Calculated properties

Calculations on a (001)-oriented surface of monoclinic CuAg₂Co₂ (space group #12) (thickness t = 5.5 Å) with PBEsol yield a net magnetic moment μ of 0.7 μB per atom.